Calculated properties

* isolated Ni adatom on Ir(111) under 3% biaxial tensile strain: r2SCAN+rVV10 nearest-neighbour distance to Ir at the preferred adsorption site 2.38 Å, adatom z coordinate at its ground-state site, with the clean surface's topmost atom at z = 0 1.60 Å, atoms-in-molecules (AIM) charge at the lowest-energy site 0.31 e, unsigned Hirshfeld spin moment of the adatom in its ground-state adsorption site 0.99 Bohr magnetons, energy of the hcp hollow relative to the fcc hollow -0.168 eV